Simulation summary

Crystal & Symmetry & Functional & Formation enthalpy [eV per atom] \\
\hline
CoFe$_{2}$F$_{6}$ & C2/m & r²SCAN+U & -2.43 \\